| crystal | space group | method | CIELAB lightness | CIELAB red-green coordinate a* | b* (CIELAB color) | C* (CIELAB color) |
|---|---|---|---|---|---|---|
| monoclinic Hf₂Sb₃Te | No. 8 | r²SCAN+rVV10 | 75 | -3 | 1 | 4 |
| Ca5Pd4Au | P4/mmm | DFT (r2SCAN) | 83 | 5 | 10 | 11 |